r2SCAN + T-matrix and Boltzmann transport predicts that As on the Si site (As_{Si}) in zinc-blende SiC (q = +1, defect density 1×10²⁰ cm⁻³, without phonon-carrier scattering) (remark: this method missed its lab check on dopants that give free carriers; the defect's scattering is probably a little low) has a defect contribution to the mean phonon scattering rate at 2 THz of 0.21 ns⁻¹, a defect contribution to the mean phonon scattering rate at 3 THz of 1.3 ns⁻¹, a defect contribution to the mean phonon scattering rate at 4 THz of 6.1 ns⁻¹, a defect contribution to the mean phonon scattering rate at 6 THz of 110 ns⁻¹, a defect contribution to the mean phonon scattering rate at 8 THz of 120 ns⁻¹ and a defect contribution to the mean phonon scattering rate at 12 THz of 49 ns⁻¹.

r2SCAN + T-matrix and Boltzmann transport gives interstitial Li (Li_{i}) in cubic diamond (C) (q = +1, defect density 1×10²⁰ cm⁻³, without phonon-carrier scattering) (remark: this method missed its lab check on dopants that give free carriers) a defect contribution to the mean phonon scattering rate at 4 THz of 0.051 ns⁻¹, a defect contribution to the mean phonon scattering rate at 6 THz of 0.27 ns⁻¹, a defect contribution to the mean phonon scattering rate at 8 THz of 0.93 ns⁻¹, a defect contribution to the mean phonon scattering rate at 12 THz of 6.0 ns⁻¹, a defect contribution to the mean phonon scattering rate at 16 THz of 28 ns⁻¹ and a defect contribution to the mean phonon scattering rate at 24 THz of 86 ns⁻¹.

HSE06 (partly with r2SCAN force constants) + T-matrix and Boltzmann transport gives Te on As's site in zinc-blende GaAs (space group F-43m) (charge +1, no free-carrier scattering, 1e20 defects/cm³) (remark: the same calculation in r2SCAN missed its lab check on dopants that give free carriers; the defect's scattering is probably a little low) a defect contribution to the mean phonon scattering rate at 0.5 THz of 0.0095 ns⁻¹, a defect contribution to the mean phonon scattering rate at 1 THz of 0.22 ns⁻¹, a defect contribution to the mean phonon scattering rate at 1.5 THz of 2.8 ns⁻¹, a defect contribution to the mean phonon scattering rate at 2 THz of 30 ns⁻¹, a defect contribution to the mean phonon scattering rate at 3 THz of 16 ns⁻¹ and a defect contribution to the mean phonon scattering rate at 4 THz of 8.8 ns⁻¹.

r2SCAN + T-matrix and Boltzmann transport gives Li on the In site (Li_{In}) in ZnInGaO4 (space group R3m, No. 160) (ordered model, q = -2, n_def = 1×10²⁰ cm⁻³, without phonon-carrier scattering) (remark: this method missed its lab check on dopants that give free carriers; the defect's scattering is probably a little low; the real, disordered material conducts heat much less well; rough, as an atom is too loosely held to be harmonic) a defect contribution to the mean phonon scattering rate at 0.5 THz of 0.086 ns⁻¹, a defect contribution to the mean phonon scattering rate at 1 THz of 1.2 ns⁻¹, a defect contribution to the mean phonon scattering rate at 1.5 THz of 5.2 ns⁻¹, a defect contribution to the mean phonon scattering rate at 2 THz of 12 ns⁻¹, a defect contribution to the mean phonon scattering rate at 3 THz of 65 ns⁻¹ and a defect contribution to the mean phonon scattering rate at 4 THz of 89 ns⁻¹.

PBEsol (partly with r2SCAN force constants) + T-matrix and Boltzmann transport gives O on the N site (O_{N}) in 2H-AlN (q = +1, defect density 1×10²⁰ cm⁻³, without phonon-carrier scattering) (remark: the same calculation in r2SCAN missed its lab check on dopants that give free carriers; the defect's scattering is probably a little low) a defect contribution to the mean phonon scattering rate at 2 THz of 0.034 ns⁻¹, a defect contribution to the mean phonon scattering rate at 3 THz of 0.20 ns⁻¹, a defect contribution to the mean phonon scattering rate at 4 THz of 0.68 ns⁻¹, a defect contribution to the mean phonon scattering rate at 6 THz of 5.1 ns⁻¹, a defect contribution to the mean phonon scattering rate at 8 THz of 22 ns⁻¹ and a defect contribution to the mean phonon scattering rate at 12 THz of 26 ns⁻¹.